1. amorphous In-Ga-Zn oxide (In:Ga:Zn = 1:1:4), O atom (neighbours Zn at 1.94 Å (which has 4 O), Zn at 1.98 Å (4 O), Zn at 2.01 Å (4 O), Zn at 2.17 Å (5 O); 2.06 Å from the defect) at an O vacancy (charge +2; the missing O was bonded to 4 Zn; nearest metals Zn at 1.9 Å, Zn at 2.0 Å, Zn at 2.2 Å, Zn at 2.5 Å and Zn at 3.4 Å): HSE06 on r²SCAN geometries (remark: such values missed their lab check; a learned potential made the glass; includes a lasting rearrangement of the glass; the sign means little, as η is near 1) electric quadrupole coupling constant C_Q of the O-17 nucleus -2.98 MHz, quadrupolar asymmetry 1
2. monoclinic ZrO2 in P21/c, Ge on Zr's site next to Si on Zr's site, in its lowest form at each charge: DFT (r2SCAN) (remark: not checked against measurements) minimum principal component of the elastic dipole tensor, charge state -2, Fermi level at the valence band maximum (positive for expansion) 6.3 eV, middle of the three eigenvalues of the elastic dipole P, charge state q = -2, Fermi level pinned at the VBM, P > 0 for expansion 18.3 eV, elastic dipole tensor, max. principal value (q = -2, EF at VBM, > 0 for expansion) 23.4 eV
3. bare W(110), band of the W-F stretch of F bonded to Mo and W (mixed with the antisymmetric Mo-F stretch of F bonded to Mo and W; 3 modes per cell) at the reacting site after the step MoF6 → MoF5* + F*, 1.1 nm² cell: rev-vdW-DF2 (remark: the product may have lower forms) d_avg of the bonds involved in the stretching mode 2.140 angstrom
4. Ag in Fm-3m, free-standing 0.71 nm thick (111) film, 3 atomic layers, with 6.9 N atoms/nm² adsorbed in an ordered layer on the top face, 300 K, current along [1-21]: RPBE on rescaled r²SCAN geometries (remark: not checked against measurements) G_ball/W (ΔEF = -0.2 eV) 4.93 G₀/nm, G_ball/W (ΔEF = -0.1 eV) 4.67 G₀/nm, G_ball/W (ΔEF = +0.1 eV) 3.32 G₀/nm, G_ball/W (ΔEF = +0.2 eV) 3.83 G₀/nm
5. bare rutile GeO₂(110), ordered monolayer of the thiol C6H6S (R-SH → RS* + H*, R = phenyl, H* on a surface anion), 3-molecule cell, 4.2 molecules/nm²: rev-vdW-DF2 (remark: not checked against measurements; sensitive to the slab's thickness; not every molecule is bonded to the surface; protons moved, so the layer isn't quite the equation's product) per-molecule reaction energy ΔEr (from the uncoated surface and gaseous reactant, ΔEr < 0 favorable) -1.34 eV, monolayer formation energy per unit area from the uncoated surface and the gas (negative if favourable) -5.6 eV/nm²
6. TS1 for cleavage of the Si–N bond of Si(OH)₃–NHSiH₃ (silicon nitride cluster model) by aqueous H₃PO₄, 4 further explicit waters, etchant at 1 mol/L, associative path; at this point: Si-O forms: B3LYP-D4/C-PCM d(Si–N) for the bond to the leaving group 1.860 angstrom, magnitude of the imaginary wavenumber 92 cm⁻¹, bond-forming Si–O distance 2.441 angstrom, angle θ between the incipient bond and the bond to the leaving group (LG) 176 deg
7. α-cristobalite SiO2(101) with 4.9 NH2 per nm², etch step (*O)3SiF + HF(g) + H2O(g) → (*O)2SiF2 + *OH + H2O(g) (HF breaking the Si-O back bond, with H2O as the proton's relay), 1.63 nm² cell: HSE06-D3(BJ)//r²SCAN+rVV10 with a CCSD(T) cluster correction (remark: not checked against measurements; a better way to the gas may need less; the surface is metastable, as it has a lower form) energy required to desorb the volatile reaction product 0.45 eV
8. hydroxylated α-Al2O3(1-102), with 4.1 terminal OH and 4.1 bridging OH per nm², etch step *Al + *OH + HCl(g) + H2O(g) → *Al-Cl + H2O(g) + H2O(g) (HCl turning OH into H2O, with H2O as the proton's relay), 1.22 nm² cell: r²SCAN+rVV10 (remark: not checked against measurements) total binding energy of the two coadsorbed reactants relative to the free molecules and surface (negative if bound) -2.57 eV, reaction energy E_rxn (separated reactants to separated products, best of the sites sampled) -0.34 eV
9. interstitial O near the interface of amorphous Al2O3 on bixbyite In2O3(001), 0.0 Å into the amorphous Al2O3 from interface 2, bonded to 2 Al + 1 O at charge +2, bonded to 4 In at charge -2: HISS (remark: one site in one model; a metastable level in HSE06; the same calculation in HSE06 missed its lab check) +1/0 transition level above the VBM of bixbyite In₂O₃ 1.41 eV
10. MnP-type NiSi (111) twin boundary with B in place of Si, 0.88 at/nm² of solute: DFT (PBEsol) (remark: not checked against measurements) energy of segregation from the same kind of site in bulk NiSi to the most stable site (negative if bound) -0.56 eV
11. wurtzite AlN with O on 6.25% of the anion sites and compensating vacancies on 2.08% of the cation sites, (0001) film at 0% biaxial strain, Al47N45O3 cell, uniform polarization reversal through the layered hexagonal structure: DFT (PBEsol) (remark: the same calculation in r2SCAN+rVV10 missed its lab check; real films switch at far lower fields) ideal coercive field from the steepest point of the switching energy profile, forward 35.3 MV/cm, intrinsic switching field from the maximum slope of the energy path, backward 35.3 MV/cm
12. wurtzite aluminum nitride, Ni-for-Al substitution (NiAl), charge +1, spin 1, about C3v symmetry, nucleus: N with 4 Al at 1.88 to 1.90 Å, 4.78 Å from the atom with the most spin, mean of 6 alike: hybrid DFT (HSE06) (remark: may be spin-contaminated) ¹⁴N Fermi contact hyperfine constant 0.68 MHz, ¹⁴N anisotropic hyperfine constant b (A∥ = a + 2b) 0.36 MHz, ¹⁴N quadrupole coupling constant e²qQ/h 0.07 MHz, spin density integrated over the atom's Voronoi cell 0.011 electrons, local s-channel spin population (PAW-sphere projection) 0.001 electrons, spin-up minus spin-down p occupation in the atom's PAW sphere 0.008 electrons
13. antipolar orthorhombic (Pbca) HfO2 with Mg on 3.12% of the cation sites and Mo on 3.12% of the cation sites, stress-free, one quasi-random Hf30MgMoO64 cell: r²SCAN+rVV10 effective coordination of O atoms 3.4, mean bond length of oxygen atoms 2.121 angstrom
14. the reaction cyclo[C(CH3)CH2CH2CHCH]* → MeCpH* + H* on Ir(100), MeCpH: 1-methylcyclopentadiene: RPBE//rev-vdW-DF2 (remark: not checked against measurements) ΔE_rxn (species adsorbed separately) -0.72 eV
15. clean bixbyite In₂O₃(111) surface, C atom (bonded to 3 H and N; 4.9 Å above the adsorbate-free surface's top heavy atom; one of 2 alike) of intact adsorbed Hf(NEtMe)4, adsorbed at an areal density of 0.56/nm²: r²SCAN on r²SCAN+rVV10 geometries atoms-in-molecules (AIM) charge on C in the ground state 0.37 e, Q_Bader of C (final state, incl. core-hole charge) -0.74 e, Bader electrons gained by the adsorbate upon core-hole creation (overestimates the charge transfer) 0.16, CLS_max − CLS_min for C 1s over like atoms (initial state) 0.26 eV
16. SiH₃F on Si-terminated ZrSi₂(021) (cell axes c < a < b): rev-vdW-DF2 (remark: this method missed its lab check) energy of adsorption (negative = exothermic) -0.49 eV, E_form (ref. HF(g), SiH₄(g), H₂(g)) -1.59 eV